{"compound": "CoPtGa2O6", "space_group": "No. 73", "method": "r2SCAN+U", "enthalpy of formation [eV per atom]": -1.56}
{"compound": "LiFe3Ni3SiP3", "space_group": "No. 38", "method": "PBEsol+DMFT at 600 K with a fixed double counting, paramagnetic", "DMFT gap in the paramagnetic phase [eV]": 0.0, "mass renormalisation factor within DMFT": 2.00, "DMFT-calculated electronic heat capacity coefficient per f.u. [mJ/(mol K²)]": 55.6, "largest DMFT instantaneous local moment m_inst along the spin quantisation axis [μB]": 2.00, "largest PM-state long-lived site magnetic moment along one axis calculated with DMFT [μB]": 1.10}
{"compound": "Pt3Ge2", "space_group": "No. 63", "system": "(110)-oriented surface", "method": "r²SCAN", "γ_surf [J/m^2]": 1.01}
{"compound": "Be7B2C3", "space_group": "No. 186", "method": "r2SCANh", "mean atomic volume [Å³ per atom]": 6.8}
{"compound": "Ti7Ru6Os3Sb4", "space_group": "No. 160", "method": "r²SCAN", "density [g/cc]": 10.28, "energy relative to competing phases [meV/atom]": 9, "cohesive energy (E_coh) [eV per atom]": 5.94, "total DOS at the Fermi energy [per eV per atom]": 0.06}
{"compound": "In4Si", "space_group": "No. 11", "method": "r²SCAN", "net spin moment [μB/atom]": 0.00}
{"compound": "Mg2ZrAu", "space_group": "No. 131", "method": "r²SCAN", "density [g/cc]": 7.12, "energy relative to competing phases [meV/atom]": 125, "cohesive energy (E_coh) [eV per atom]": 3.42, "total DOS at the Fermi energy [per eV per atom]": 0.64}
{"compound": "CSb3", "space_group": "P-3m1", "method": "r2SCAN+rVV10", "net spin moment [μB/atom]": 0.00}
{"compound": "Sc3Co3Ge2As", "space_group": "No. 189", "method": "r²SCAN", "energy relative to competing phases [meV/atom]": 80, "total DOS at the Fermi energy [per eV per atom]": 0.28}
{"compound": "MgTi2Au", "space_group": "No. 123", "method": "r²SCAN", "enthalpy of formation [eV per atom]": -0.29}
{"compound": "Fe4Ni2Pt", "space_group": "No. 141", "method": "r²SCAN", "density [g/cc]": 10.48, "energy relative to competing phases [meV/atom]": 23, "cohesive energy (E_coh) [eV per atom]": 4.96, "total DOS at the Fermi energy [per eV per atom]": 0.62}
{"compound": "CrCl2 (chromous chloride)", "space_group": "No. 88", "method": "r2SCAN+rVV10", "largest atomic magnetic moment [μB]": 3.41, "saturation magnetization [T]": 0.00, "energy advantage of parallel spin alignment over the best alternative arrangement [meV per magnetic atom]": -14, "experiment": "CrCl2 (distorted rutile, Pnnm): ordered moment 3.86 μB (for Cr)"}
{"compound": "Zr2NbGe2", "space_group": "No. 127", "method": "r2SCAN+DMFT at 600 K with a fixed double counting", "share of the density of states projected onto magnetic ions at the poorer gap edge in dynamical mean-field theory (0 if there is no gap or a wide band sets it) [%]": 0.00}
{"compound": "Hf2TaC", "space_group": "No. 129", "method": "r²SCAN", "mean atomic volume [Å³ per atom]": 16.6}
{"compound": "NdTi5Sb", "space_group": "No. 11", "method": "r²SCAN", "remark": "4f moments left out", "largest atomic magnetic moment [μB]": 1.15, "saturation magnetization [T]": 0.02, "magnitude of the spin polarisation of the Fermi-level density of states [%]": 10}
{"compound": "InSnSiN3", "space_group": "Pm", "method": "r2SCAN+rVV10", "net spin moment [μB/atom]": 0.00}